Q: What does r²SCAN give for Li2MgGe3 [P2/m]?
A: The share of sunlight that a flat surface absorbs is 24 %, the plasmonic quality −ε1/ε2 at 300 nm is 0.52, the reflectance at 300 nm is 51 %, the transmittance of daylight through a film 10 nm thick is 21 % and the contrast of the reflectance between polarisations at 300 nm is 31 points.

Q: What does r2SCAN+rVV10 give for BaGe [Cmcm]?
A: The share of sunlight that a flat surface absorbs is 59 %, the plasmonic quality −ε1/ε2 at 633 nm is 0.00 and the reflectance at 633 nm is 40 %.

Q: What does r2SCAN+rVV10 give for Mg2PdIn [P4/mmm]?
A: The share of sunlight that a flat surface absorbs is 22 %, the plasmonic quality −ε1/ε2 at 532 nm is 0.83, the reflectance at 532 nm is 68 %, the transmittance of daylight through a film 10 nm thick is 28 %, the contrast of the reflectance between polarisations at 532 nm is 19 points and the ratio of the second-greatest to the greatest of the three principal plasma energies is 0.92.

Task: estimate the r²SCAN result for VPt$_{8}$ [I4/mmm].
Answer: share of sunlight that a flat surface absorbs 24 %, plasmonic quality −ε1/ε2 at 633 nm 0.85, reflectance at 633 nm 78 % and transmittance of daylight through a film 10 nm thick 12 %

Q: What does r²SCAN give for Mg$_{3}$Au$_{2}$Sn$_{3}$ [Imm2]?
A: The share of sunlight that a flat surface absorbs is 32 %, the plasmonic quality −ε1/ε2 at 633 nm is 1.34, the reflectance at 633 nm is 68 %, the transmittance of daylight through a film 10 nm thick is 58 %, the contrast of the reflectance between polarisations at 633 nm is 8 points and the redness a* less yellowness b* is 36.

Q: What does r²SCAN give for LuOsSi [Pnma]?
A: The share of sunlight that a flat surface absorbs is 51 %, the plasmonic quality −ε1/ε2 at 633 nm is 0.00, the reflectance at 633 nm is 45 % and the transmittance of daylight through a film 10 nm thick is 30 %.

Task: estimate the r²SCAN result for SrPd$_{3}$Ga$_{2}$ [P6/mmm].
Answer: share of sunlight that a flat surface absorbs 37 %, plasmonic quality −ε1/ε2 at 800 nm 0.77, reflectance at 800 nm 67 %, transmittance of daylight through a film 10 nm thick 37 % and contrast of the reflectance between polarisations at 800 nm 29 points

Q: What does r²SCAN give for Fe2VSi [Fm-3m]?
A: The share of sunlight that a flat surface absorbs is 44 %, the plasmonic quality −ε1/ε2 at 633 nm is 0.00, the reflectance at 633 nm is 55 %, the contrast of the reflectance between polarisations at 633 nm is 1 points and the ratio of the second-greatest to the greatest of the three principal plasma energies is 1.

Q: What does r²SCAN give for Zr$_{2}$BBr$_{2}$ [P-3m1]?
A: The share of sunlight that a flat surface absorbs is 64 %, the plasmonic quality −ε1/ε2 at 633 nm is 0.00, the reflectance at 633 nm is 34 % and the transmittance of daylight through a film 10 nm thick is 71 %.

Task: estimate the r2SCAN+rVV10 result for TaCoSi [Pnma].
Answer: share of sunlight that a flat surface absorbs 45 %, plasmonic quality −ε1/ε2 at 633 nm 0.00, reflectance at 633 nm 52 %, transmittance of daylight through a film 10 nm thick 20 %, contrast of the reflectance between polarisations at 633 nm 8 points and ratio of the second-greatest to the greatest of the three principal plasma energies 0.84

Task: estimate the r²SCAN result for MgTe$_{3}$ [Im-3m].
Answer: share of sunlight that a flat surface absorbs 18 %, plasmonic quality −ε1/ε2 at 633 nm 7.43, reflectance at 633 nm 93 % and transmittance of daylight through a film 10 nm thick 71 %

Task: estimate the r²SCAN result for YMgAg [P-62m].
Answer: share of sunlight that a flat surface absorbs 34 %, plasmonic quality −ε1/ε2 at 450 nm 0.70, reflectance at 450 nm 58 % and contrast of the reflectance between polarisations at 450 nm 1 points

Q: What does r2SCAN+rVV10 give for KIn$_{2}$C$_{4}$ [P6/mmm]?
A: The share of sunlight that a flat surface absorbs is 53 %, the plasmonic quality −ε1/ε2 at 633 nm is 0.00, the reflectance at 633 nm is 39 %, the transmittance of daylight through a film 10 nm thick is 37 %, the contrast of the reflectance between polarisations at 633 nm is 21 points and the ratio of the second-greatest to the greatest of the three principal plasma energies is 1.

Q: What does r²SCAN give for Zr$_{2}$SeS$_{2}$ [C2/m]?
A: The share of sunlight that a flat surface absorbs is 53 % and the transmittance of daylight through a film 200 nm thick is 0.0 %.

Q: What does r²SCAN give for BaIn$_{4}$ [I4/mmm]?
A: The share of sunlight that a flat surface absorbs is 37 %, the plasmonic quality −ε1/ε2 at 633 nm is 0.03, the reflectance at 633 nm is 59 %, the transmittance of daylight through a film 10 nm thick is 16 % and the contrast of the reflectance between polarisations at 633 nm is 2 points.

Task: estimate the r2SCAN+rVV10 result for Sc$_{2}$HfHg$_{3}$C$_{2}$ [P-3m1].
Answer: share of sunlight that a flat surface absorbs 42 %, plasmonic quality −ε1/ε2 at 633 nm 0.03, reflectance at 633 nm 56 % and contrast of the reflectance between polarisations at 633 nm 0 points

Task: estimate the r2SCAN+rVV10 result for ThAsPo$_{3}$ [P4/nmm].
Answer: share of sunlight that a flat surface absorbs 42 %, plasmonic quality −ε1/ε2 at 633 nm 0.16 and reflectance at 633 nm 54 %

Task: estimate the r2SCAN+rVV10 result for Y$_{2}$Co$_{2}$I [P6$_{3}$/mmc].
Answer: share of sunlight that a flat surface absorbs 56 %, plasmonic quality −ε1/ε2 at 633 nm 0.00, reflectance at 633 nm 42 %, transmittance of daylight through a film 10 nm thick 34 % and contrast of the reflectance between polarisations at 633 nm 10 points

Task: estimate the r²SCAN result for TaSeS$_{2}$ [P2$_{1}$/m].
Answer: share of sunlight that a flat surface absorbs 56 %, plasmonic quality −ε1/ε2 at 633 nm 0.00, reflectance at 633 nm 43 % and transmittance of daylight through a film 10 nm thick 57 %

Task: estimate the r²SCAN result for Rb$_{3}$Au$_{7}$ [Cmmm].
Answer: share of sunlight that a flat surface absorbs 56 %, plasmonic quality −ε1/ε2 at 633 nm 0.00, reflectance at 633 nm 33 %, transmittance of daylight through a film 10 nm thick 42 %, contrast of the reflectance between polarisations at 633 nm 26 points and ratio of the second-greatest to the greatest of the three principal plasma energies 0.60

Task: estimate the r²SCAN result for V$_{3}$GaC$_{2}$ [P6$_{3}$/mmc].
Answer: share of sunlight that a flat surface absorbs 46 %, plasmonic quality −ε1/ε2 at 633 nm 0.00, reflectance at 633 nm 49 %, transmittance of daylight through a film 10 nm thick 25 %, contrast of the reflectance between polarisations at 633 nm 4 points and ratio of the second-greatest to the greatest of the three principal plasma energies 1

Q: What does r²SCAN give for MgHg$_{2}$ [I4/mmm]?
A: The share of sunlight that a flat surface absorbs is 22 %, the plasmonic quality −ε1/ε2 at 633 nm is 1.02, the reflectance at 633 nm is 77 %, the transmittance of daylight through a film 10 nm thick is 15 %, the contrast of the reflectance between polarisations at 633 nm is 11 points and the ratio of the second-greatest to the greatest of the three principal plasma energies is 1.

Task: estimate the r²SCAN result for PtInGa [P4/nmm].
Answer: share of sunlight that a flat surface absorbs 24 %, plasmonic quality −ε1/ε2 at 532 nm 1.06, reflectance at 532 nm 62 % and transmittance of daylight through a film 10 nm thick 49 %

Task: estimate the r²SCAN result for Hf$_{3}$CTe [Cmcm].
Answer: share of sunlight that a flat surface absorbs 46 %, plasmonic quality −ε1/ε2 at 633 nm 0.00, reflectance at 633 nm 51 % and share of daylight that a film 10 nm thick passes 29 %

Task: estimate the r2SCAN+rVV10 result for Pt$_{3}$C$_{2}$O$_{2}$ [P-31m].
Answer: share of sunlight that a flat surface absorbs 48 %, plasmonic quality −ε1/ε2 at 1064 nm 1.59, reflectance at 1064 nm 69 %, transmittance of daylight through a film 10 nm thick 53 %, contrast of the reflectance between polarisations at 1064 nm 53 points and ratio of the second-greatest to the greatest of the three principal plasma energies 1

Q: What does r²SCAN give for SnTaS$_{2}$ [P6$_{3}$/mmc]?
A: The share of sunlight that a flat surface absorbs is 48 %, the plasmonic quality −ε1/ε2 at 633 nm is 0.25, the reflectance at 633 nm is 53 % and the transmittance of daylight through a film 10 nm thick is 48 %.

Q: What does r²SCAN give for ScNiP [P-6m2]?
A: The share of sunlight that a flat surface absorbs is 51 %, the plasmonic quality −ε1/ε2 at 633 nm is 0.10 and the reflectance at 633 nm is 52 %.

Q: What does r²SCAN give for IrO2 [P42/mnm]?
A: The share of sunlight that a flat surface absorbs is 61 %, the plasmonic quality −ε1/ε2 at 633 nm is 0.00, the reflectance at 633 nm is 21 % and the transmittance of daylight through a film 10 nm thick is 79 %.

Task: estimate the r²SCAN result for NbSe$_{3}$ [P2$_{1}$/m].
Answer: share of sunlight that a flat surface absorbs 57 %, transmittance of daylight through a film 200 nm thick 1 %, reflectance at 633 nm 40 %, plasmonic quality −ε1/ε2 at 633 nm 0.00 and contrast of the reflectance between polarisations at 633 nm 34 points

Q: What does r²SCAN give for Y2AlSi2 [Immm]?
A: The share of sunlight that a flat surface absorbs is 48 %, the plasmonic quality −ε1/ε2 at 532 nm is 0.00, the reflectance at 532 nm is 51 %, the transmittance of daylight through a film 10 nm thick is 23 % and the contrast of the reflectance between polarisations at 532 nm is 10 points.

Task: estimate the r2SCAN+rVV10 result for LuSe$_{3}$ [P4/nmm].
Answer: share of sunlight that a flat surface absorbs 36 %, plasmonic quality −ε1/ε2 at 633 nm 3.50 and reflectance at 633 nm 68 %

Task: estimate the r2SCAN+rVV10 result for 211 MAX phase Lu$_{2}$SnC.
Answer: share of sunlight that a flat surface absorbs 47 %, plasmonic quality −ε1/ε2 at 633 nm 0.28, reflectance at 633 nm 57 %, transmittance of daylight through a film 10 nm thick 36 % and contrast of the reflectance between polarisations at 633 nm 31 points